Computed values

Crystal & Theory & Calculated bandgap of ZrSe₂ [eV] & Calculated bandgap of HfSeS [eV] \\
\hline
HfSeS on ZrSe2 & HSE06 with r2SCAN's spin-orbit shift & 1.08 & 1.41 \\